a-InGaZnO$_{4}$ (cooling rate 3 K/ps), O atom (bonded to 1 In, 2 Ga and 1 Zn at 1.87 to 2.24 Å), pristine structure from quench run 8
functional: DFT (r2SCAN)
remark: such values missed their lab check; a learned potential made the glass
¹⁷O C_Q: -2.03 MHz
quadrupole asymmetry parameter η: 0.72

amorphous 2:3:1 indium-gallium-zinc oxide, O atom (bonded to 2 In and 1 Ga; 1.66 Å from the defect) at interstitial H (charge -1; as a hydroxyl; nearest metals Zn at 2.4 Å, In at 2.5 Å, In at 2.5 Å, In at 2.6 Å and In at 2.9 Å)
functional: DFT (r2SCAN)
remark: not checked against measurements; a learned potential made the glass; metals trap two of the electrons, and in HSE06 such forms are almost never as stable as charge +1; includes a lasting rearrangement of the glass; without the cell's charged background, about 0.2 eV higher per unit of positive charge; with the core hole its sign may differ
initial-state ΔBE(O 1s) vs. the O mean in the defect-free film: 0.15 eV
initial-state O 1s core-level binding energy shift relative to the same atom in the defect-free structure: 0.12 eV

amorphous SiO2 with 4.1 OH per nm², reaction O-H* + Hf(NMe2)4 → O-Hf(NMe2)3* + HNMe2 (Hf(NMe2)4 = tetrakis(dimethylamido)hafnium) at a full inhibitor layer of trimethoxy(phenyl)silane (bound by SiPh(OMe)3 + H* → SiC8H11O2* + CH4O; 2.1 per nm²), 1.45 nm² cell
functional: ωB97M-V//r²SCAN+rVV10
remark: not checked against measurements; one patch of a glass that a learned potential made; the slab has a lower form
energy of the adsorbed products relative to the separated reactants: -1.80 eV
reaction energy from the separated reactants to the separated products: -1.52 eV

cubic diamond (C), nitrogen interstitial, -1 charge state, 1 × 10²⁰ defects per cm³, at 300 K within the relaxation time approximation, excluding scattering by free carriers
functional: HSE06 (partly with r²SCAN force constants) + T-matrix and Boltzmann transport
remark: the same calculation in r2SCAN missed its lab check on dopants that give free carriers; from a small supercell, whose images affect the defect strongly
ν at 50% cumulative κ$_{L}$: 6.1 THz
phonon mean free path (MFP) at which cumulative κ reaches 50% of the total: 2200 nm

gas-phase dissociation AlCl2(OtBu) → AlCl2 + OtBu
functional: PBE0-D3(BJ)//ωB97X-D3(BJ)
remark: not checked against measurements
bond dissociation energy at 0 K: 4.67 eV

TiAl$_{3}$ [I4/mmm, tetragonal], interstitial chlorine diffusion, along the fastest axis, which lies in the (001) plane, Cl$_{2}$ pressure of 1 bar, dilute-solution approximation, ignoring compound phases
functional: RPBE + harmonic transition-state theory on rescaled r²SCAN geometries and vibrations
remark: not checked against measurements
log10 P (permeability in atoms/m/s, T = 100 °C): -37.7
log10 P (permeability in atoms/m/s, T = 400 °C): -13.0
log10 P (permeability in atoms/m/s, T = 800 °C): -1.6

TiNi$_{2}$Cu [Pmmn, orthorhombic], relaxed using the r2SCAN functional, a the shortest axis and b the longest
functional: DFT-PBEsol
ballistic conductance per unit area across the (111) plane: 0.640 ×10¹⁵ S/m²

dipolar dissociation (DD) channel e⁻ + MoI$_{4}$ → I⁻ + [MoI$_{3}$]⁺ + e⁻ (gas phase)
functional: ωB97M-V//ωB97X-D3(BJ)
remark: not checked against measurements
0 K thermochemical threshold energy: 7.58 eV

an isolated pair of neutral Ar and Os atoms, lowest electronic state found, relative to the separate atoms
functional: scalar-relativistic CCSD(T)
remark: not checked against measurements; lacks spin-orbit coupling, which matters here
interaction energy at a separation of 2.8 Å: 0.301 eV
interaction energy at a separation of 3 Å: 0.170 eV
interaction energy at a separation of 3.25 Å: 0.070 eV

NH adsorbed on Ru(0001) precovered with 1 ML H in fcc hollows, coverage 0.99 per nm², reacted: NH2 (with H from the surface, on Ru)
functional: RPBE
remark: not checked against measurements; other products may be lower
reactive adsorption energy relative to the gas-phase molecule (negative = exothermic): -3.81 eV

polar orthorhombic (Pca21) ZrO2 with Y on 6.25% of the cation sites and compensating vacancies on 1.56% of the O sites, clamped to the polar phase's (001) plane at 0% biaxial strain, in its own lowest orientation, one quasi-random Zr30Y2O63 cell
functional: DFT (LDA)
remark: not checked against measurements
energy relative to the polar o-phase (Pca2_1) film: 0.0 meV per formula unit

amorphous Ta$_{2}$O$_{5}$ film surface with an areal OH density of 4.7/nm², bis(cyclopentadienyl)dimethylhafnium adsorbed, A = 1.27 nm² per cell
functional: transition-state theory on optB88-vdW//r²SCAN+rVV10
remark: not checked against measurements; one patch of a glass that a learned potential made; the slab has a lower form
Arrhenius activation energy of molecular desorption at 250 °C: 1.35 eV
lg(k$_{des}$/s⁻¹), molecular desorption, T = 150 °C: 2.6
lg(k$_{des}$/s⁻¹), molecular desorption, T = 250 °C: 5.7
lg(k$_{des}$/s⁻¹), molecular desorption, T = 350 °C: 7.7
lg(k$_{des}$/s⁻¹), molecular desorption, T = 450 °C: 9.2